We ran r²SCAN+rVV10 on the reaction Si-O + CH3OH → Si-OCH3 + H-O of one molecule with one Si-O bond in B- and P-doped silica glass with B:P:Si = 3:2:14 (simulated as Si₂₈B₆P₄O₇₅) (at one 1.6 Å bond picked as typical, with the attacked Si bonded to 4 O, and the leaving O to 2 Si at an angle of 138° to the bond) (remark: the glass is a bond-switching model) and found that its zero-point correction to the energy of the molecule beside the bond before it reacts (relative to the free gas and the empty glass) is 0.12 eV and its zero-point correction to the reaction energy (from the free gas and the empty glass) is 0.08 eV.